Calculated properties

FrInO2 (space group I-42d), (110) surface, 20.2 Å film by MS-PBEl -> calculated energy gap 1.8 eV
Hf₂RhZn intermetallic, (110) slab, about 9 Å thick, with gold in place of the outermost rhodium by HSEsol -> calculated energy gap 0.0 eV
SnTe₂ (tin telluride) (space group Pa3̄) by vdW-DF3-opt2 -> calculated energy gap 0.0 eV
Ca₂MgO₃ (calcium magnesium oxide) (space group Immm), (001) face, 9.8 Å thick film by hybrid DFT (HSE06) -> calculated energy gap 3.1 eV
Nb₄Mo intermetallic (space group I4/m), (110) face, 10.3 Å thick film by HISS -> calculated energy gap 0.0 eV
LiMgInO₃ (lithium magnesium indium oxide) (space group Imm2), (010) face, 4.3 Å thick film by hybrid DFT (HSE06) -> calculated energy gap 3.5 eV
V₂WSi₂ (vanadium tungsten silicide), (100) slab, thickness: approx. 10 Å, indexing: ordered cell, substitution: Nb for outermost V by hybrid DFT (HSE06) -> calculated energy gap 0.0 eV
HfTaGaC (hafnium tantalum gallium carbide) (space group P3̄m1), (112̄0) face, 7.9 Å thick film by hybrid DFT (HSE06) -> calculated energy gap 0.0 eV
Ir₃ZnGa₂ intermetallic (space group P4/mmm), (110) face, 4.3 Å thick film by TM -> calculated energy gap 0.0 eV
Y₃Pt₂AuZn₃ intermetallic, (101̄0) slab, approximately 13 Å thick by DFT (PBEsol) -> calculated energy gap 0.0 eV
Co₂CaB₂N (space group I4/mmm), (100) face, 6.9 Å thick film by PBEsol+DMFT -> calculated energy gap 0.0 eV
HfPd2Cu (space group I4/mmm), (100) surface, 7.9 Å film by hybrid DFT (HSE06) -> calculated energy gap 0.0 eV
YbTl₃ intermetallic, (111) slab, about 8 Å thick, with lead in place of the outermost thallium by MVS (remark: 4f levels left out) -> calculated energy gap 0.0 eV
Sc2Bi2Sb2Te9 (space group Cm), sheet, 1 layer by rVV10 -> calculated energy gap 0.9 eV
Ag₄Cu intermetallic (space group Cmcm), (100) face, 7.9 Å thick film by HSEsol -> calculated energy gap 0.0 eV
Cu2HgGeSSe3 (space group Cm), (010) surface, 12.1 Å film by hybrid DFT (HSE06) -> calculated energy gap 1.2 eV